Computed values

r²SCAN gives Sr2CuRuFe2Si4 (space group No. 21) a density of states N(E) averaged over approximately EF ± 0.2 eV of 0.531 states/eV per atom, a spin polarization ratio near the Fermi energy of -25.17 % and a highest spin moment of any atom of 2.519 μ_B.
GGA-PBEsol gives Pd4S (space group No. 114) (+1% uniaxial strain along [110]) a density of states N(E) averaged over approximately EF ± 0.2 eV of 0.516 states/eV per atom, a strain energy Es of 0.621 meV per atom and a σ (uniaxial, tension positive) of 1.358 GPa.
r²SCAN gives BaAsF (space group No. 63) (+2% biaxial strain in the (001) plane) (remark: doubtful) a density of states N(E) averaged over approximately EF ± 0.2 eV of 0.170 states/eV per atom.
LAK gives Ta2Co (space group No. 140) a density of states N(E) averaged over approximately EF ± 0.2 eV of 0.934 states/eV per atom.